First-principles data

Within ωB97X-D3(BJ), the reactant complex of the gas-phase protolysis WH2Cp2 + CH3CH2OH → WH(CH3CH2O)Cp2 + H2 (singlet spin state) is found to have an internuclear distance R(H–H) of the bond created by the reaction of 1.91 Å and a bond order (Mayer) of the H-H bond created by the reaction of 0.03.
the SiH(CH3)3 + PH3 → CH3Si(CH3)2PH2 + H2 protolysis transition state in the gas phase (on the singlet potential energy surface) was studied in ωB97X-D3(BJ), where its forming H–H bond length equals 1.26 Å and its Mayer bond order of the nascent H–H bond equals 0.24.
Within ωB97X-D3(BJ), the transition state of the gas-phase reaction MoH2Cp2 + SiF(OH)(OSiH3)2 → MoH(OSiF(OSiH3)2)Cp2 + H2 (singlet path; second reactant: a molecular model of a silanol beside a fluoride; surface modeled: silica) is found to have a forming H–H bond length of 0.79 Å and a Mayer bond order of the nascent H–H bond of 0.77.
the transition state of the gas-phase protolysis MoHCp(CO)3 + HCOOH → Mo(HCOO)Cp(CO)3 + H2 (on the singlet potential energy surface) was studied in ωB97X-D3(BJ), where its forming H–H bond length equals 0.80 Å and its Mayer bond order of the nascent H–H bond equals 0.74.
Within ωB97X-D3(BJ), the transition state of the gas-phase protolysis TaH2Cp2Cl + HCl → TaHCp2Cl2 + H2 (on the singlet potential energy surface) is found to have a forming H–H bond length of 0.83 Å and a Mayer bond order of the nascent H–H bond of 0.60.